Computed values

Task: estimate the r²SCAN+rVV10 result for Fdd2 Sr3As4(110) on Pnnm FeAs2(101), fit 2.
Answer: work of separation 1.25 J/m², shortest distance across 2.38 Å and interface dipole -1.44 eV

Task: estimate the r²SCAN+rVV10 result for a Li(110)/Pt2Si(101) junction.
Answer: work of separation 2.57 J/m², shortest distance across 2.47 Å and contact potential -1.84 eV

Task: estimate the r2SCAN meta-GGA result for a Zn4Se3S(11-23) slab (space group R3m).
Answer: surface energy 0.59 J/m²

Q: What does r²SCAN+rVV10 give for a Pt(100)/CaSc2O4(100) junction?
A: The shortest distance across is 2.05 Å and the interface dipole is 2.54 eV.